Calculated properties

wurtzite AlN in P63mc, Ir on Al's site, charge -1, spin 3/2, about C3v symmetry, nucleus: Al with 4 N at 1.85 to 1.90 Å, 3.2 Å from the atom with the most spin, mean of 3 alike by PBEsol on HSE06 geometries (remark: the isotropic part lacks core polarization) → a<sub>iso</sub>(²⁷Al) 3.32 MHz, axial part b of the aluminum-27 hyperfine interaction (A∥ = A<sub>iso</sub> + 2b) 0.48 MHz
alpha-aluminum(III) oxide in R-3c, calcium on the aluminum site next to silicon on the aluminum site (Ca<sub>Al</sub>–Si<sub>Al</sub>), charge +1, spin 1/2, about C1 symmetry, nucleus: Al with 6 O at 1.80 to 2.18 Å, 2.18 Å from the atom with the most spin by HSE (remark: the isotropic part lacks core polarization) → a<sub>iso</sub>(²⁷Al) -23.5 MHz, axial part b of the aluminum-27 hyperfine interaction (A∥ = A<sub>iso</sub> + 2b) 0.47 MHz